Calculated properties

Calculations on C₁₂H₁₇KO in P2₁, No. 4 with r²SCAN+rVV10 yield a nearest-neighbour H–C distance of 1.08 angstrom, a nearest-neighbour C–O distance of 1.30 angstrom, a nearest-neighbour C–C distance of 1.39 angstrom and a nearest-neighbour K–O distance of 2.52 angstrom.
Calculations on CsScP2S7 in C2 with r²SCAN+rVV10 yield a 5p orbital population per Cs atom (occupied states) of 6.0, a mean energy of the filled cesium 5p states measured from the valence band edge of -7.13 eV, a 3d orbital population per Sc atom (occupied states) of 1.6, a 3p orbital population per P atom (occupied states) of 2.8, a 3p orbital population per S atom (occupied states) of 4.6 and a mean energy of the filled sulfur 3p states measured from the valence band edge of -2.12 eV.
With r2SCAN, we obtain for Zr₂Pd₄Al₃ in C2/m, No. 12 a mean atoms-in-molecules (AIM) basin volume for Zr of 13.8 Å^3, a mean atoms-in-molecules (AIM) basin volume for Pd of 22.9 Å^3 and a mean atoms-in-molecules (AIM) basin volume for Al of 10.5 Å^3.
With r²SCAN+rVV10, we obtain for C7H7BrSe in Pna21 an energy separation ΔE to the next valence band of 0.00 eV.
Calculations on NaAuUSe3 in Cmcm with r²SCAN+rVV10 yield a volume per atom of 24.7 Å³ per atom.
Calculations on calcium thiosilicate in P2₁/m, No. 11 with r2SCAN yield an E_f of -1.72 eV/atom.
With r²SCAN+U, we obtain for NiCrO4·H2O in C2/c an effective electron mass at 2° to the [101] direction of 3.4 m₀, an electron effective mass along [010] of 3.7 m₀ and an effective electron mass at 9° to the [101̄] direction of 4.9 m₀.
With r2SCAN, we obtain for Mg₃NiAl₃Si₂ in P6̄2m, No. 189 a volume-specific absorption cross-section σ_abs/V of a small sphere in H₂O (400–700 nm) of 9.1 μm²/μm³ and a volume-specific absorption cross-section σ_abs/V of a small sphere in H₂O (700–1350 nm) of 2.9 μm²/μm³.
Calculations on LaAu₂AlSi in P4/nmm, No. 129 with r2SCAN yield a wavelength of the dip in reflectivity of 740 nm and a reflectance at the dip minimum of 44 %.
With r²SCAN+rVV10, we obtain for C₅H₈Cl₃GaN₂ in C2/c, No. 15 a 2p orbital population per N atom (occupied states) of 3.1, a mean energy of the filled nitrogen 2p states measured from the valence band edge of -5.64 eV, a 1s orbital population per H atom (occupied states) of 0.7, a mean energy of the filled hydrogen 1s states measured from the valence band edge of -5.46 eV, a 4s orbital population per Ga atom (occupied states) of 0.8 and a mean energy of the filled gallium 4s states measured from the valence band edge of -7.73 eV.
With HSE06, we obtain for K₃Tl₄InBr₈ in R3̄m, No. 166 a calculated E_g of 2.66 eV.
Calculations on LaMgCu2Ge2 in P-3m1 with r2SCAN yield a volume per atom of 18.5 Å³ per atom.
Calculations on Ba4PtAg3 in Pmm2 with r2SCAN yield an average Ba Bader charge of 1.14 e, an average Pt Bader charge of -1.53 e and an average Ag Bader charge of -1.01 e.
With r2SCAN, we obtain for Y3Mg3PdGe2 in P-62m a nearest-neighbour Mg–Pd distance of 2.76 angstrom, a nearest-neighbour Mg–Ge distance of 2.83 angstrom and a nearest-neighbour Y–Pd distance of 3.04 angstrom.
Calculations on Ba2SrCaCu in P4/mmm with r2SCAN yield an E_f of 0.03 eV/atom.
Calculations on Ba₂Au₆AlBi in R3̄m, No. 166 with r2SCAN yield a free-carrier plasma energy without interband screening of 3.20 eV, a smallest principal Drude plasma energy ħω_p of 2.99 eV, a lowest plasmon energy ħω_pl of 9.49 eV, a −ε_1/ε_2 at 633 nm of 0.25, an absorptance averaged over the solar spectrum in the opaque limit of 40 % and a luminous transmittance of a 10 nm thick film of 27 %.
With r²SCAN+U, we obtain for KCrP₂O₇ in P2₁/c, No. 14 an electron density-of-states effective mass of 26 m₀, an effective density of states for electrons at room temperature of 3.2e+21 cm⁻³, a separation between the lowest conduction band and the next one of the same spin of 0.00 eV, a m*_DOS,h of 17 m₀, a N_V (300 K) of 1.8e+21 cm⁻³ and a ΔE to next VB (same spin) of 0.00 eV.
With r2SCAN, we obtain for NiAuZn₄ in C2/m, No. 12 a free-carrier plasma frequency of 7.36 eV, an rms Fermi velocity ⟨v_F²⟩^(1/2) of 9.40 ×10⁵ m/s, a ρ_0 × λ of 8.83 ×10⁻¹⁶ Ω m², an ω_p,min of 6.90 eV, a maximum plasma frequency of 7.59 eV and a product of resistivity and electron mean free path along the most favourable axis of 8.25 ×10⁻¹⁶ Ω m².
Calculations on erbium monosilicide in Cmcm, No. 63 with r2SCAN yield an erbium 5d density of states at the Fermi energy per eV per erbium atom of 0.68 and a silicon 3p density of states at the Fermi energy per eV per silicon atom of 0.15.
With r2SCAN, we obtain for CuInZrSe₃ in Cmcm, No. 63 a 3d orbital population per Cu atom (occupied states) of 9.7, a mean energy of the filled copper 3d states measured from the valence band edge of -2.66 eV, a 5s orbital population per In atom (occupied states) of 1.8, a mean energy of the filled indium 5s states measured from the valence band edge of -3.53 eV, a 5p orbital population per In atom (occupied states) of 1.0 and a 4d orbital population per Zr atom (occupied states) of 2.8.
Calculations on K4CeSm3S8 in R-3m with r²SCAN+rVV10 shifted to the HSE06 gap (remark: 4f levels left out) yield a photon energy hν at the 1 per micron onset of direct absorption of 3.17 eV, a calculated absorption onset relative to the band gap of 0.34 eV, a photon energy hν at the 10 per micron onset of direct absorption of 5.37 eV, a direct contribution to the absorption coefficient at 589 nm of 0.00 per μm and a limiting efficiency of a 0.5-micrometre-thick solar cell based on the direct absorption spectrum of 2.8 %.
Calculations on Sr₁₀(AsO₄)₆S in P3̄, No. 147 with r2SCAN yield a principal EFG component V_zz at the As site of 1.63 ×10²¹ V/m², an arsenic electric field gradient (EFG) asymmetry parameter of 0.92, an unsigned quadrupole coupling constant (QCC) of As of 12.3 MHz, a highest As NQR frequency of 6.96 MHz, a principal EFG component V_zz at the S site of 4.12 ×10²¹ V/m² and a sulfur electric field gradient (EFG) asymmetry parameter of 0.00.
With r2SCAN, we obtain for La2Ag3Au in Pmm2 a 5d orbital population per Au atom (occupied states) of 9.6 and an occupied Au 5d band centre relative to E_F of -4.75 eV.
Calculations on ordered In₀.₅Ga₀.₅Bi in C2/m, No. 12 with r²SCAN+rVV10 yield a modulus of rigidity (G) of 20.3 GPa, a Young's modulus of 52.8 GPa, a Poisson coefficient of 0.30, a theoretical density of 8.99 g/cc, a B of 42.3 GPa and a Ranganathan–Ostoja-Starzewski anisotropy index of 0.61.